Simulation summary

Task: estimate the DFT-r2SCAN result for Ir3Ge4 in Pnma.
Answer: DOS at the Fermi level 0.12 per eV per atom

Task: estimate the DFT-r2SCAN result for Mg4Pd15Sb in P4/mmm.
Answer: average interband ε₂ between 800 and 2500 nm 44

Q: What does DFT-r2SCAN give for LaHfTa3O11 in C2?
A: The energy above the convex hull is 0.0 meV/atom, the cohesion energy is 7.50 eV/atom, the density ρ is 8.08 g cm⁻³ and the formation energy E_f calculated with spin–orbit coupling (SOC) is -3.408 eV/atom.

Task: estimate the r2SCAN+rVV10 result for C24H40CoN2Si2 in P-1.
Answer: depth of the other spin channel's band edge below the valence band maximum 1.21 eV and opposite-spin CBM relative to the overall CBM 0.54 eV

Task: estimate the r2SCAN+rVV10 result for Cs2TcI2Br4 in I4/mmm.
Answer: n-type DOS effective mass 7.0 m₀, effective DOS Nc (T = 300 K) 4.6e+20 per cm³, energy offset of the next same-spin conduction band 0.00 eV, mh* 1.2 m₀, mdh* 3.1 m₀ and hole effective density of states (Nv) at 300 K 1.3e+20 per cm³

Q: What does DFT-r2SCAN give for NaLuP2S6 in P-1?
A: The formation energy is -1.05 eV/atom.

Q: What does DFT-r2SCAN give for TmAgSi in P-62m?
A: The small-sphere absorption in water over the 400–700 nm range is 11 μm²/μm³ and the small-sphere absorption in water over the 700–1350 nm range is 3.9 μm²/μm³.

Q: What does r2SCAN+U give for Bi5CoFe4O15 in P1?
A: The C45 is -1.9 GPa, the C46 is -3.6 GPa and the C56 is -24.0 GPa.

Q: What does DFT-r2SCAN give for stannite CZTSe?
A: The lightness in the CIE L*a*b* color space is 58, the CIELAB a* is -3, the CIELAB yellow-blue coordinate b* is 2 and the CIELAB chroma C* is 3.

Task: estimate the DFT-r2SCAN result for Mg3(AsO4)2 in Cmce.
Answer: average QTAIM charge of Mg 1.77 e, average QTAIM charge of As 2.85 e and average QTAIM charge of O -1.38 e

Q: What does r2SCAN + SOC give for Na2Sr7Al6F34 in C2/m?
A: The magnitude of the valence-band spin splitting is 0.00 meV, the spin-splitting coefficient αVB is 0.00 eV Å, the conduction-band spin splitting is 0.00 meV and the SOC-induced spin-splitting parameter α (conduction band) is 0.00 eV Å.

Task: estimate the DFT-r2SCAN result for chursinite (Hg3AsO4).
Answer: occupation n_5d per Hg atom 9.9, normalized first moment of the occupied Hg 5d projected density of states about the VBM -5.75 eV, occupation n_4s per As atom 0.5, normalized first moment of the occupied As 4s projected density of states about the VBM -9.39 eV, occupation n_4p per As atom 1.2 and normalized first moment of the occupied As 4p projected density of states about the VBM -5.36 eV

Task: estimate the DFT-r2SCAN result for KBaBP2O8 in Cc.
Answer: electron effective mass 0.57 m₀

Q: What does DFT-r2SCAN give for CaU3P4 in Cmmm?
A: The average QTAIM atomic volume of Ca is 13.4 Å3, the average QTAIM atomic volume of U is 21.3 Å3 and the average QTAIM atomic volume of P is 27.8 Å3.

Task: estimate the DFT-r2SCAN result for MgRuGe in P4/nmm.
Answer: formation energy -0.37 eV/atom

Q: What does r2SCAN + SOC give for Ba2SnAsP in P21/m?
A: The magnitude of the valence-band spin splitting is 0.00 meV, the spin-splitting coefficient αVB is 0.00 eV Å, the conduction-band spin splitting is 0.00 meV and the SOC-induced spin-splitting parameter α (conduction band) is 0.00 eV Å.

Q: What does DFT-r2SCAN give for Rh3Zn2Al in Cmmm?
A: The ε2^inter(3 eV) is 12 and the ε2^inter(5 eV) is 3.9.

Q: What does DFT-r2SCAN give for Gd2YMg3Rh2Pd in Amm2?
A: The DOS at the Fermi level is 0.67 per eV per atom.

Task: estimate the DFT-r2SCAN result for TiNbPt6 in P4/mmm.
Answer: magnitude of the Nb quadrupole coupling constant 7.19 MHz and highest zero-field quadrupole resonance frequency of the Nb nuclei 1.20 MHz

Task: estimate the r2SCAN+rVV10 result for the 121Sb Mössbauer resonance in Cs4AgAuSb2 in C2/m.
Answer: δ(Sb) relative to InSb 0.96 mm/s, Sb quadrupole interaction eQV_zz 5.59 mm/s, principal EFG component Vzz at the Sb site -12.7 ×10²¹ V/m² and antimony electric field gradient (EFG) asymmetry parameter 0.60

Q: What does DFT-r2SCAN give for La2Au5Sn3 in C2/c?
A: The average QTAIM atomic volume of La is 23.8 Å3, the average QTAIM atomic volume of Au is 25.2 Å3 and the average QTAIM atomic volume of Sn is 21.8 Å3.

Task: estimate the DFT-r2SCAN result for Zr6C2NSe3 in C2/m.
Answer: average interband ε₂ between 800 and 2500 nm 21

Q: What does r2SCAN+U give for SrCaFe(PO4)2 in P-1?
A: The electron effective mass is 29.00 m₀.

Q: What does DFT-r2SCAN give for Ba2Pt4Zn3Ga in P-4m2?
A: The unscreened Drude plasma energy is 4.09 eV, the minimum unscreened ħω_p over polarizations is 2.65 eV, the energy of the lowest plasmon mode is 11.28 eV, the plasmonic quality factor −ε1/ε2 at 633 nm is 0.55, the total solar absorptance of an opaque surface is 39 % and the light transmittance τv of a 10 nm layer is 35 %.